Computed values

At the rev-vdW-DF2 level, a 4-layer stack of MoSi2N4 in AbBcBbA CaAbAaC AbBcBbA BcCaCcB stacking (site order: bottom to top, uppercase = anion) (remark: not checked against measurements; this method probably binds layers somewhat too strongly) shows an interlayer binding energy Eb per interface of 22.92 meV/Å².

At the optB86b-vdW level, a bilayer of GaSe-type GaInS2 (S-Ga-In-S from the bottom) sliding from AbbA BaaB to AbbA CbbC stacking (site order: bottom to top, uppercase = anion) (remark: not checked against measurements; this method probably binds layers somewhat too strongly) shows an interlayer binding energy (in AbbA CbbC stacking) of 19.03 meV/Å², an energy barrier for interlayer sliding away from AbbA CbbC stacking of 15.90 meV per unit cell, a sliding barrier per area (out of AbbA CbbC stacking) of 1.324 meV/Å² and a sliding energy barrier per cell from AbbA BaaB stacking of 14.70 meV per unit cell.

At the rev-vdW-DF2 level, single-layer MoS2 stacked on polar single-layer Al2Se3 with the α-In2Se3 structure (2×2 on √3×√3 R30°, polar layer lattice-matched by strain and polarized away from MoS2, contact on its octahedral side) (remark: not checked against measurements; sensitive to the choice of valence shells) shows an interlayer adhesion energy of 16.81 meV/Å² and a d_int (distance between the layers' facing atomic planes) of 3.380 Å.

At the r²SCAN+rVV10 level, monolayer PtS2 on a polar monolayer of CuGaP2Se6 (√3×√3 on 1×1 cells, rotated by 30°, the polar layer strained to fit, the polar layer's dipole towards PtS2, which lies on its side with the Cu) (remark: not checked against measurements; the polarity is only the starting one, as the polar layer doesn't keep both) shows an interlayer adhesion energy of 19.31 meV/Å², a d_int (distance between the layers' facing atomic planes) of 3.090 Å, a ΔV (vacuum above minus vacuum below) of -0.402 V and an interlayer electron transfer (polar layer → PtS2) of 12.04 ×10¹² cm⁻².